Computed values

According to rev-vdW-DF2, the elementary reaction SiH₃CH₃* → SiH₂CH₃* + H* on the Si-terminated (111) surface of C54-phase TiSi₂ at a preadsorbed Ti coverage of 17.6 nm⁻² (surface cell area 1.36 nm²) (remark: this method missed its lab check on clean surfaces' barriers; the program warned about an electronic state; it binds differently on the clean surface; the clean surface's value is doubtful) has a transition-state destabilization relative to the clean surface, both energies referenced to the gas (positive = less stable) of -1.76 eV.
According to RPBE//rev-vdW-DF2, the dissociation of SiCl₄* into SiCl₃* and Cl* on the Si-terminated TaSi₂(101̄2) surface precovered with 11.8 Si atoms/nm² (surface cell area 1.53 nm²) (remark: DFT didn't follow the whole path; it binds differently on the clean surface) has a transition-state destabilization relative to the clean surface, both energies referenced to the gas (positive = less stable) of -0.09 eV.
According to optB88-vdW//rev-vdW-DF2, the dissociation of Rh(acac)3* into Rh(acac)2* and acac* on Rh(111) with 23.5 preadsorbed B atoms per nm² (1.57 nm² cell, acac: acetylacetonate) (remark: the same calculation in rev-vdW-DF2 missed its lab check on clean surfaces' barriers; the layer has a lower arrangement that the search missed; the surface itself rearranges; the search may have missed a lower arrangement of the layer; DFT didn't follow the whole path; it binds differently on the clean surface; the clean surface's value is doubtful) has a transition-state destabilization relative to the clean surface, both energies referenced to the gas (positive = less stable) of 0.82 eV.
At the r²SCAN+rVV10//rev-vdW-DF2 level, CH₃CH₂I(ads) → C₂H₅(ads) + I(ads) on acetylacetonate-covered Mo(110) (2.3 ligands/nm²) (1.75 nm² cell, acac: acetylacetonate) (remark: the same calculation in rev-vdW-DF2 missed its lab check on clean surfaces' barriers; the layer has a lower arrangement that the search missed; the clean surface's cell may differ in width) shows a transition-state destabilization relative to the clean surface, both energies referenced to the gas (positive = less stable) of 0.88 eV.
According to rev-vdW-DF2, the reaction Ru(hfac)2(CO)2* → Ru(hfac)2(CO)* + CO* on Ru(0001) precovered with 0.6 hfac per nm² (1.59 nm² cell, hfac: hexafluoroacetylacetonate) (remark: this method missed its lab check on clean surfaces' barriers) has a transition-state destabilization relative to the clean surface, both energies referenced to the gas (positive = less stable) of -0.01 eV.
At the r²SCAN+rVV10//rev-vdW-DF2 level, the reaction HI* → H* + I* on Al-terminated γ-TiAl(110) precovered with 7.3 I per nm² (surface cell area 1.37 nm²) (remark: the same calculation in rev-vdW-DF2 missed its lab check on clean surfaces' barriers; the layer has a lower arrangement that the search missed; the surface itself rearranges; counts from the reactant's rearranged layer; the search may have missed a lower arrangement of the layer; may include a further rebuilding of the surface; the clean surface's value is doubtful; the slab's lower magnetic state isn't used) shows a transition-state destabilization relative to the clean surface, both energies referenced to the gas (positive = less stable) of 0.40 eV.
According to rev-vdW-DF2, the reaction Ru(CO)4* → Ru(CO)3* + CO* on Ru/Si-terminated CsCl-type RuSi(110) precovered with 5.1 Cl per nm² (surface cell area 0.97 nm²) (remark: this method missed its lab check on clean surfaces' barriers; the barrier may be too high, as the path starts above the reactants' lowest state; the saddle has no imaginary mode on a rigid slab; the layer rearranges into a higher form than its reference, and a lower one may exist; the clean surface's value is doubtful) has a transition-state destabilization relative to the clean surface, both energies referenced to the gas (positive = less stable) of 0.65 eV.
At the r²SCAN+rVV10//rev-vdW-DF2 level, HCOOH* → COOH* + H* on Ir(211) already carrying 9.1 × 10¹⁴ CO/cm² (surface cell area 1.09 nm²) (remark: the same calculation in rev-vdW-DF2 missed its lab check on clean surfaces' barriers; the clean surface's value is doubtful) shows a transition-state destabilization relative to the clean surface, both energies referenced to the gas (positive = less stable) of 1.14 eV.
At the r²SCAN+rVV10//rev-vdW-DF2 level, the reaction Cu(hfac)(vtms)* → Cu(CF3C(O)CC(CF3)O)(vtms)* + H* on Al-terminated θ-CuAl2(001) precovered with 5.5 C2H5 per nm² (1.83 nm² cell, hfac: hexafluoroacetylacetonate, vtms: vinyltrimethylsilane, SiC5H12) (remark: the same calculation in rev-vdW-DF2 missed its lab check on clean surfaces' barriers; the surface itself rearranges; the layer rearranges into a higher form than its reference, and a lower one may exist; it binds differently on the clean surface) shows a transition-state destabilization relative to the clean surface, both energies referenced to the gas (positive = less stable) of 3.72 eV.
According to r²SCAN+rVV10//rev-vdW-DF2, the fragmentation of surface-bound Al(CH₃)₂Cl into Al(CH₃)Cl and CH₃ adsorbates on Al-terminated RuAl(100) after preadsorption of 13.0 × 10¹⁴ F atoms/cm² (surface cell area 1.07 nm²) (remark: the same calculation in rev-vdW-DF2 missed its lab check on clean surfaces' barriers; the barrier may be too high, as the path starts above the reactants' lowest state; the surface itself rearranges; the layer rearranges into a higher form than its reference, and a lower one may exist; it binds differently on the clean surface) has a transition-state destabilization relative to the clean surface, both energies referenced to the gas (positive = less stable) of -0.09 eV.
According to RPBE//rev-vdW-DF2, WCl₅(ads) → WCl₄(ads) + Cl(ads) on tetragonal WSi₂(112) (Si termination, Cl precoverage 6.4 nm⁻²) (surface cell area 1.24 nm²) (remark: the layer has a lower arrangement that the search missed; the saddle has no imaginary mode on a rigid slab; the surface itself rearranges; the layer rearranges into a lower form than its reference; may include a further rebuilding of the surface; it binds differently on the clean surface) has a transition-state destabilization relative to the clean surface, both energies referenced to the gas (positive = less stable) of 4.50 eV.
According to rev-vdW-DF2, the splitting of surface-bound Si₂Cl₆ into adsorbed SiCl₂SiCl₃ and one chlorine adatom on the silicon-terminated (101̄2) face of NbSi₂ precovered with 13.7 fluorine atoms per square nanometer (surface cell area 1.53 nm²) (remark: this method missed its lab check on clean surfaces' barriers; the surface itself rearranges; may include a further rebuilding of the surface; it binds differently on the clean surface) has a transition-state destabilization relative to the clean surface, both energies referenced to the gas (positive = less stable) of 1.83 eV.
At the RPBE//rev-vdW-DF2 level, HCl* → Cl* + H* on mixed Al/Rh-terminated RhAl(110), P-precovered at 7.9 per nm² (surface cell area 1.01 nm²) (remark: the layer has a lower arrangement that the search missed; the surface itself rearranges; the search may have missed a lower arrangement of the layer; the clean surface's value is doubtful) shows a transition-state destabilization relative to the clean surface, both energies referenced to the gas (positive = less stable) of -0.11 eV.
At the rev-vdW-DF2 level, adsorbed SiH₄ → adsorbed SiH₃ + adsorbed H on Co/Si-terminated CoSi(100) bearing 3.2 Me-amd ligands per nm² (1.56 nm² cell, Me-amd: N,N'-dimethylacetamidinate) (remark: this method missed its lab check on clean surfaces' barriers; the layer has a lower arrangement that the search missed; the clean surface's cell may differ in width; the clean surface's value is doubtful) shows a transition-state destabilization relative to the clean surface, both energies referenced to the gas (positive = less stable) of 0.43 eV.
At the rev-vdW-DF2 level, the reaction Ni(CH2CHCH2)(Cp)* → Ni(cyclo[CCHCHCHCH])(CH2CHCH2)* + H* on Ni/Si-terminated NiSi(111) precovered with 2.6 Si per nm² (surface cell area 1.16 nm²) (remark: this method missed its lab check on clean surfaces' barriers; it binds differently on the clean surface) shows a transition-state destabilization relative to the clean surface, both energies referenced to the gas (positive = less stable) of 0.38 eV.
According to RPBE//rev-vdW-DF2, the reaction NiCp(NO)* → Ni(Cp)* + NO* on Si-terminated NiSi2(111) precovered with 2.6 N(CH3)2 per nm² (surface cell area 1.15 nm²) (remark: it binds differently on the clean surface) has a transition-state destabilization relative to the clean surface, both energies referenced to the gas (positive = less stable) of 0.84 eV.
According to r²SCAN+rVV10//rev-vdW-DF2, SiCl₄* → SiCl₃* + Cl* on the Si-terminated CoSi₂(111) surface with 0.7 iPr-DAD/nm² preadsorbed (1.49 nm² cell, iPr-dad: 1,4-diisopropyl-1,4-diazabutadiene) (remark: the same calculation in rev-vdW-DF2 missed its lab check on clean surfaces' barriers; the clean surface's cell may differ in width; it binds differently on the clean surface) has a transition-state destabilization relative to the clean surface, both energies referenced to the gas (positive = less stable) of -0.05 eV.
According to rev-vdW-DF2, the reaction SiHCl3* → SiHCl2* + Cl* on Si-terminated PtSi(011) (axes b < a < c) precovered with 3.8 CH3 per nm² (surface cell area 1.58 nm²) (remark: this method missed its lab check on clean surfaces' barriers; the saddle is mainly another motion than the bond's breaking; the clean surface's value is doubtful; it binds differently on the clean surface) has a transition-state destabilization relative to the clean surface, both energies referenced to the gas (positive = less stable) of -0.06 eV.
At the optB88-vdW//rev-vdW-DF2 level, the splitting of surface-bound AlCl₃ into adsorbed AlCl₂ and one chlorine adatom on the aluminum-terminated (110) face of Al₃Ti precovered with 8.6 bromine atoms per square nanometer (surface cell area 1.4 nm²) (remark: the same calculation in rev-vdW-DF2 missed its lab check on clean surfaces' barriers; the layer has a lower arrangement that the search missed; the surface itself rearranges; the layer rearranges into a higher form than its reference, and a lower one may exist; may include a further rebuilding of the surface; only an estimate, as no saddle converged; it binds differently on the clean surface) shows a transition-state destabilization relative to the clean surface, both energies referenced to the gas (positive = less stable) of 1.99 eV.
At the r²SCAN+rVV10//rev-vdW-DF2 level, the splitting of surface-bound SiH₃Cl into adsorbed SiH₂Cl and one hydrogen adatom on the silicon-terminated (110) face of Mo₃Si precovered with 17.0 oxygen atoms per square nanometer (surface cell area 1.35 nm²) (remark: the same calculation in rev-vdW-DF2 missed its lab check on clean surfaces' barriers; the layer has a lower arrangement that the search missed; the surface itself rearranges; counts from the reactant's rearranged layer; the top may be too high, as its layer is in a higher form than the reactant's; the search may have missed a lower arrangement of the layer; may include a further rebuilding of the surface; only an estimate, as no saddle converged; it binds differently on the clean surface) shows a transition-state destabilization relative to the clean surface, both energies referenced to the gas (positive = less stable) of 5.76 eV.